{"compound": "intermetallic Ru₂Ni₃Pt₅Pd₂", "space_group": "Imm2", "method": "PBEsol", "compression modulus [GPa]": 262}
{"compound": "palladium selenide (Pd₅Se)", "space_group": "C2/m", "system": "(010) face, 8.7 Å thick layer", "method": "SevenNet-0 (machine-learned potential)", "γ_surf [J/m^2]": 0.8}
{"compound": "Ba₂Pd₆GeAs(112̄0) surface", "space_group": "R3̄m", "system": "13.3 Å thick layer", "method": "HSE06", "density of states N(E) averaged over approximately E_F ± 0.2 eV [states/eV per atom]": 0.225}
{"compound": "L12 PtNi₃", "system": "substitutional arsenic impurity at the platinum site (As_{Pt}), 1/8 substitution", "method": "r2SCAN", "remark": "doubtful: the average over energy may be far from the value at the Fermi level itself, and can even change the other way", "spin polarisation in the vicinity of the Fermi level [%]": -68.79}
{"compound": "lanthanum yttrium gallium oxide (LaYGa₂O₆)", "space_group": "R32", "method": "rSCAN", "volume [Å^3/atom]": 12}
{"compound": "VRu3", "space_group": "P63/mmc", "system": "(0001) surface, 8.4 Å film", "method": "mBEEF", "remark": "doubtful: it includes the strain energy of another functional's geometry", "γ_surf [J/m^2]": 2.2}
{"compound": "Ti₆BP₂(101̄0) surface", "space_group": "P6̄2m", "system": "22.6 Å thick layer", "method": "PET-OMat-S (machine-learned potential)", "γ_surf [J/m^2]": 2.0}
{"compound": "barium strontium platinum silicide (BaSrPtSi)", "space_group": "R3m", "system": "(112̄0) face, 6.4 Å thick layer", "method": "r2SCAN+SOC", "work function φ [eV]": 2.6}
{"compound": "gadolinium ruthenium boride (GdRu₂B₂)", "space_group": "Fddd", "system": "(010) face, 8.9 Å thick layer", "method": "optPBE-vdW", "work function φ [eV]": 4.3}
{"compound": "strontium gold phosphide (SrAuP)", "space_group": "P2₁3", "method": "SevenNet-0 (machine-learned potential)", "lowest optical phonon frequency at Γ (imaginary shown as negative) [cm^-1]": 34.70}
{"compound": "scandium copper selenide (ScCuSe₂)", "space_group": "P3m1", "system": "(112̄0) face, 7.8 Å thick layer", "method": "PBEsol", "EA [eV]": 3.8}
{"compound": "MoNi9Al2", "space_group": "P4/mmm", "system": "Zn substituting for Ni (site 3 of 4), 1 in 36", "method": "PBEsol", "remark": "doubtful: the average over energy may be far from the value at the Fermi level itself, and can even change the other way", "density of states N(E) averaged over approximately E_F ± 0.4 eV [states/eV per atom]": 0.643}